L10 titanium aluminide, copper on the aluminum site, 1-in-16 replacement | DFT-HSE06 | density of states within about 0.4 eV of the Fermi level 0.610 states/eV per atom
NiCo3Ru (Cmcm) | DFT-PBEsol | net moment 0.88 μB/atom